La₃Hg₃Sb₄ (I4̄3d) by r2SCAN → density ρ 8.624 g/cc, average distance from each atom to its closest neighbor 3.054 Å, a 10.51 Å, mean Hg-site bond distance (CN = 8) 3.101 Å
C₈H₂₆Al₂N₄ (P1̄), pressurized to 1.5 GPa by HSE06+D3(BJ) (remark: doubtful) → directional harmonic mean hole mass ⟨1/m_h*⟩⁻¹ 2.589 m₀
Co₂Pt₃Cu₂ (R3m) by r2SCAN (remark: doubtful: it includes the strain energy of another functional's geometry) → formation energy -0.02 eV/atom
K6ZnCdH10 (I-42m), -2% biaxial strain in the (001) plane by HSE06@PBE → theoretical energy gap 4.68 eV
Cr₅AlSi₄ (P4/mmm) by r2SCAN → magnetic moment per atom 1.03 Bohr magnetons per atom
BaBi₂ (Fd3̄m) by PBEsol → density of states within about 0.2 eV of the Fermi energy 0.609 states/eV per atom
KGaGeO₄ (I4̄), -3% [110] uniaxial strain, lateral dimensions fixed by r2SCAN → strain energy per atom 4.957 meV/atom, tension-positive uniaxial stress -2.922 GPa
Hf₄SnS₇Se₃ (P3m1) by r2SCAN+D3(BJ) → average electron effective mass 0.50 m₀